First-principles data

| crystal | symmetry | method | ΔH_f [eV/atom] | lab value |
|---|---|---|---|---|
| double perovskite NaLa2OsO6 | - | HSE06 hybrid DFT | -2.49 | - |
| RbEr2Cu3Se5 | Cmcm | r2SCAN+rVV10 | -1.32 | - |
| Ag2CdSiTeS3 | Cm | HSE06 hybrid DFT | -0.47 | - |
| K2Te | Fm-3m | r2SCAN+rVV10 | -1.21 | - |
| π-ErBO3 | - | HSE06 hybrid DFT | -3.29 | - |
| HfVSi | I4/mmm | r2SCAN meta-GGA | -0.77 | - |
| monoclinic K2TeCl6 | - | r2SCAN+rVV10 | -1.52 | - |
| Al2Se3 | R-3c | r2SCAN meta-GGA | -0.92 | Al2Se3 (phase not stated): formation enthalpy = -129 kcal/mol (298 K) |
| CuIn3P2Te2 | P-4m2 | r2SCAN meta-GGA | -0.36 | - |
| Ca2BiMnO6 | P21/c | HSE06 hybrid DFT | -2.00 | - |
| Y2Ir6B | Fm-3m | r2SCAN meta-GGA | -0.71 | - |
| PbMg2F6 | P4/mmm | r2SCAN meta-GGA | -3.37 | - |
| rocksalt ThN | - | r2SCAN meta-GGA | -1.73 | formation enthalpy = -93.5 kcal/mol (single crystal, 298 K) |
| Heusler Co2NbGa | - | r2SCAN meta-GGA | -0.34 | - |
| La3Mn2S6Br | P21 | r2SCAN meta-GGA | -1.95 | - |
| MnIr7 | Fm-3m | r2SCAN meta-GGA | -0.14 | - |
| Co2P3O10 | P-1 | r2SCAN+U+rVV10 | -2.03 | - |
| FeIr5 | Cmmm | r2SCAN+rVV10 | -0.06 | - |
| MnPd4Al3 | R-3m | r2SCAN meta-GGA | -0.81 | - |
| YMoO3 | Pnma | r2SCAN meta-GGA | -2.81 | - |
| InOF | Fddd | r2SCAN meta-GGA | -2.31 | - |
| GdMgSn | I4/mmm | r2SCAN meta-GGA | -0.65 | - |
| CdGa2GeN4 | I-42m | r2SCAN meta-GGA | -0.33 | - |
| Na3Nd5Se8 | R-3m | r2SCAN meta-GGA | -2.00 | - |